DFT results

| crystal | case | theory | lowest Wiberg bond order from Mo to the ligand's phosphoryl O | highest Wiberg bond order from Mo to the ligand's phosphoryl O | lowest Wiberg bond order from Mo to oxo | highest Wiberg bond order from Mo to oxo | Wiberg bond order from Mo to hydroxide | Wiberg bond order from Mo to water |
|---|---|---|---|---|---|---|---|---|
| aqueous [MoO2(PO4)(OH)(H2O)]²⁻ | distorted octahedral, singlet, ligand bound by 2 phosphoryl O; ligand, in any protonation state: phosphate | ωB97M-V/SMD//B3LYP-D4 with no outer waters | 0.38 | 0.60 | 1.63 | 1.71 | 0.75 | 0.12 |